Calculated properties

PET-MAD-S 1.6+D3(BJ) (machine-learned potential) run on GaAl7P2As6 (Pm), +2% biaxial strain in the (100) plane finished: volume = 22.5 Å3/atom
MEAM (force field) run on CoPd (Pmma), -3% biaxial strain in the (001) plane finished: volume = 12.3 Å3/atom
HSE06 run on LaLiCdAs2 (No. 156) finished: volume = 24.0 Å3/atom
r2SCAN run on Ga3AlPSb3 (No. 160), +0.5% isotropic strain within the (0001) plane finished: volume = 27.0 Å3/atom